B2 ruthenium monosilicide | revPBE | B0 234 GPa
WMoCo6 (#187) | SevenNet-0 (machine-learned potential) | B0 269 GPa